one Sc_Si substitutional defect at 5.4 Å depth under the C49-TiSi₂(021) surface with Si termination, axis setting a < c < b; rev-vdW-DF2 (remark: the real surface would probably be partly covered by its own adatoms); height of Sc above the clean surface's top atoms: -5.68 Å; displacement of Sc from the lattice site: 0.66 Å; distance from Sc to the nearest Si: 2.69 Å; distance from Sc to the nearest Ti: 2.70 Å; Bader charge of Sc: 1.07 e; largest displacement of a host atom: 0.27 Å